Bi5La6Sb in C2/m, no. 12 / r2SCAN+rVV10 / modulus of rigidity: 31.1 GPa / elastic modulus: 78.2 GPa / lateral contraction ratio ν: 0.26 / ρ: 7.67 g/cm³ / bulk modulus of elasticity: 53.7 GPa / universal anisotropy index A^U: 1.6
RuBa3NaO6 in R-3c, no. 167 / r2SCAN meta-GGA / modulus of rigidity: 45.5 GPa / elastic modulus: 118 GPa / lateral contraction ratio ν: 0.29 / ρ: 5.95 g/cm³ / bulk modulus of elasticity: 93.2 GPa / universal anisotropy index A^U: 0.10
GaCr4 in I4/m, no. 87 / r2SCAN meta-GGA / modulus of rigidity: 114 GPa / elastic modulus: 252 GPa / lateral contraction ratio ν: 0.11 / ρ: 6.96 g/cm³ / bulk modulus of elasticity: 106 GPa / universal anisotropy index A^U: 0.21
MgRhF6 in P312 / r2SCAN meta-GGA / modulus of rigidity: 37.6 GPa / elastic modulus: 95.8 GPa / lateral contraction ratio ν: 0.27 / ρ: 4.31 g/cm³ / bulk modulus of elasticity: 69.8 GPa / universal anisotropy index A^U: 0.57
Ru3FeHf4 in Pmmm, no. 47 / r2SCAN meta-GGA / modulus of rigidity: 101 GPa / elastic modulus: 259 GPa / lateral contraction ratio ν: 0.28 / ρ: 13.5 g/cm³ / bulk modulus of elasticity: 195 GPa / universal anisotropy index A^U: 0.31
ordered ZrBr0.5Cl1.5 in P-6m2, no. 187 / r2SCAN+rVV10 / modulus of rigidity: 24.3 GPa / elastic modulus: 60.3 GPa / lateral contraction ratio ν: 0.24 / ρ: 4.57 g/cm³ / bulk modulus of elasticity: 31.6 GPa / universal anisotropy index A^U: 5.7
Ga2PtPdTi2 in P-6m2, no. 187 / r2SCAN meta-GGA / modulus of rigidity: 61.0 GPa / elastic modulus: 162 GPa / lateral contraction ratio ν: 0.33 / ρ: 9.74 g/cm³ / bulk modulus of elasticity: 154 GPa / universal anisotropy index A^U: 0.63
Ga4NiLu in Cmcm, no. 63 / r2SCAN meta-GGA / modulus of rigidity: 52.9 GPa / elastic modulus: 135 GPa / lateral contraction ratio ν: 0.28 / ρ: 8.71 g/cm³ / bulk modulus of elasticity: 103 GPa / universal anisotropy index A^U: 0.41
Ca2Pd3PtSi4 in P-4m2 / r2SCAN meta-GGA / modulus of rigidity: 35.6 GPa / elastic modulus: 96.8 GPa / lateral contraction ratio ν: 0.36 / ρ: 6.74 g/cm³ / bulk modulus of elasticity: 115 GPa / universal anisotropy index A^U: 1.2
Ta3YO9 in P1, no. 1 / r2SCAN meta-GGA / modulus of rigidity: 77.1 GPa / elastic modulus: 200 GPa / lateral contraction ratio ν: 0.30 / ρ: 7.30 g/cm³ / bulk modulus of elasticity: 163 GPa / universal anisotropy index A^U: 0.92
Zr6CON2 in R3, no. 146 / r2SCAN meta-GGA / modulus of rigidity: 113 GPa / elastic modulus: 284 GPa / lateral contraction ratio ν: 0.26 / ρ: 6.83 g/cm³ / bulk modulus of elasticity: 194 GPa / universal anisotropy index A^U: 0.01
SrCo4O8 in C2/m / r2SCAN+U / modulus of rigidity: 53.5 GPa / elastic modulus: 137 GPa / lateral contraction ratio ν: 0.28 / ρ: 4.68 g/cm³ / bulk modulus of elasticity: 93.5 GPa / universal anisotropy index A^U: 3.0
AlScY2S6 in R3, no. 146 / r2SCAN meta-GGA / modulus of rigidity: 31.9 GPa / elastic modulus: 84.3 GPa / lateral contraction ratio ν: 0.32 / ρ: 3.36 g/cm³ / bulk modulus of elasticity: 77.1 GPa / universal anisotropy index A^U: 0.20
HfZnSr2Se5 in Cmc2_1, no. 36 / r2SCAN+rVV10 / modulus of rigidity: 27.7 GPa / elastic modulus: 69.8 GPa / lateral contraction ratio ν: 0.26 / ρ: 5.92 g/cm³ / bulk modulus of elasticity: 47.6 GPa / universal anisotropy index A^U: 0.45
Pt6MoMg in P4/mmm, no. 123 / r2SCAN meta-GGA / modulus of rigidity: 103 GPa / elastic modulus: 270 GPa / lateral contraction ratio ν: 0.31 / ρ: 17.6 g/cm³ / bulk modulus of elasticity: 239 GPa / universal anisotropy index A^U: 0.33
TiNi4Pd in F-43m / r2SCAN meta-GGA / modulus of rigidity: 101 GPa / elastic modulus: 262 GPa / lateral contraction ratio ν: 0.29 / ρ: 8.98 g/cm³ / bulk modulus of elasticity: 208 GPa / universal anisotropy index A^U: 0.03
AlMg2CuSe4 in I-42m, no. 121 / r2SCAN meta-GGA / modulus of rigidity: 22.1 GPa / elastic modulus: 58.8 GPa / lateral contraction ratio ν: 0.33 / ρ: 3.95 g/cm³ / bulk modulus of elasticity: 58.4 GPa / universal anisotropy index A^U: 0.82
Ru3CoY2 in R-3m, no. 166 / r2SCAN meta-GGA / modulus of rigidity: 36.5 GPa / elastic modulus: 102 GPa / lateral contraction ratio ν: 0.39 / ρ: 8.72 g/cm³ / bulk modulus of elasticity: 154 GPa / universal anisotropy index A^U: 1.6
TaTiP2 in P-3m1, no. 164 / r2SCAN meta-GGA / modulus of rigidity: 94.8 GPa / elastic modulus: 239 GPa / lateral contraction ratio ν: 0.26 / ρ: 7.67 g/cm³ / bulk modulus of elasticity: 155 GPa / universal anisotropy index A^U: 2.3
ErMn2Si2 in I4/mmm / r2SCAN meta-GGA / modulus of rigidity: 89.8 GPa / elastic modulus: 220 GPa / lateral contraction ratio ν: 0.22 / ρ: 7.14 g/cm³ / bulk modulus of elasticity: 133 GPa / universal anisotropy index A^U: 0.49
tavorite iron fluorosulfate in P-1, no. 2 / r2SCAN+U / modulus of rigidity: 34.5 GPa / elastic modulus: 85.7 GPa / lateral contraction ratio ν: 0.24 / ρ: 3.33 g/cm³ / bulk modulus of elasticity: 51.6 GPa / universal anisotropy index A^U: 2.7
ZrSc3N3 in I-43m, no. 217 / r2SCAN meta-GGA / modulus of rigidity: 115 GPa / elastic modulus: 279 GPa / lateral contraction ratio ν: 0.22 / ρ: 4.76 g/cm³ / bulk modulus of elasticity: 165 GPa / universal anisotropy index A^U: 0.11
Pd3TiSr2Sb4 in P-4m2, no. 115 / r2SCAN meta-GGA / modulus of rigidity: 27.0 GPa / elastic modulus: 72.9 GPa / lateral contraction ratio ν: 0.35 / ρ: 7.17 g/cm³ / bulk modulus of elasticity: 79.3 GPa / universal anisotropy index A^U: 0.10
monazite-type calcium selenate / r2SCAN meta-GGA / modulus of rigidity: 33.5 GPa / elastic modulus: 86.6 GPa / lateral contraction ratio ν: 0.29 / ρ: 3.87 g/cm³ / bulk modulus of elasticity: 69.4 GPa / universal anisotropy index A^U: 0.25; vs experimental value: CaSeO4 (tetragonal, I41/a): density = 3.93 g/cm³
PtNi4La2Ge3 in P-4m2, no. 115 / r2SCAN meta-GGA / modulus of rigidity: 35.1 GPa / elastic modulus: 96.4 GPa / lateral contraction ratio ν: 0.37 / ρ: 8.94 g/cm³ / bulk modulus of elasticity: 127 GPa / universal anisotropy index A^U: 0.58
ordered Mo2In0.5Ga0.5C in P-6m2, no. 187 / r2SCAN meta-GGA / modulus of rigidity: 92.4 GPa / elastic modulus: 239 GPa / lateral contraction ratio ν: 0.29 / ρ: 8.83 g/cm³ / bulk modulus of elasticity: 192 GPa / universal anisotropy index A^U: 0.27
Pd3Sc4Ge in R-3m, no. 166 / r2SCAN meta-GGA / modulus of rigidity: 32.2 GPa / elastic modulus: 88.1 GPa / lateral contraction ratio ν: 0.37 / ρ: 6.56 g/cm³ / bulk modulus of elasticity: 112 GPa / universal anisotropy index A^U: 0.58
ZnCa3O in Pm-3m, no. 221 / r2SCAN meta-GGA / modulus of rigidity: 30.8 GPa / elastic modulus: 77.1 GPa / lateral contraction ratio ν: 0.25 / ρ: 3.02 g/cm³ / bulk modulus of elasticity: 51.5 GPa / universal anisotropy index A^U: 1.0
WTa3Se8 in Cm, no. 8 / r2SCAN+rVV10 / modulus of rigidity: 31.4 GPa / elastic modulus: 77.7 GPa / lateral contraction ratio ν: 0.24 / ρ: 8.63 g/cm³ / bulk modulus of elasticity: 37.8 GPa / universal anisotropy index A^U: 4.6; vs experimental value: W0.25Ta0.75Se2 (alloy, CdCl2 type, R-3m): density = 8.79 g/cm³ (powder, X-ray density)
CdZnTe2 in P3m1 / r2SCAN+rVV10 / modulus of rigidity: 17.4 GPa / elastic modulus: 46.4 GPa / lateral contraction ratio ν: 0.33 / ρ: 5.74 g/cm³ / bulk modulus of elasticity: 45.7 GPa / universal anisotropy index A^U: 0.31
rock-salt thulium arsenide / r2SCAN meta-GGA / modulus of rigidity: 63.0 GPa / elastic modulus: 152 GPa / lateral contraction ratio ν: 0.21 / ρ: 8.66 g/cm³ / bulk modulus of elasticity: 86.9 GPa / universal anisotropy index A^U: 0.42
ZnCuPtRh in F-43m, no. 216 / r2SCAN meta-GGA / modulus of rigidity: 61.5 GPa / elastic modulus: 168 GPa / lateral contraction ratio ν: 0.36 / ρ: 13.3 g/cm³ / bulk modulus of elasticity: 206 GPa / universal anisotropy index A^U: 4.2